First-principles data

HSE06 on r2SCAN geometries gives an O atom (of a hydroxyl; neighbours Zn at 2.00 Å (which has 3 O), In at 2.20 Å (5 O), In at 2.36 Å (6 O); H at 0.966 Å; 0.97 Å from the defect) at interstitial H (charge -1; as a hydroxyl; nearest metals Zn at 2.4 Å, In at 2.7 Å, In at 2.8 Å, Zn at 2.9 Å and In at 2.9 Å) in InGaZnO4 in a low-density amorphous state at 4.75 g/cm³ (remark: such values missed their lab check; a learned potential made the glass; metals trap two of the electrons, and in HSE06 such forms are almost never as stable as charge +1; includes a lasting rearrangement of the glass) a NQCC C_Q for ¹⁷O of -6.36 MHz and an asymmetry parameter of the nuclear quadrupole interaction of 0.29.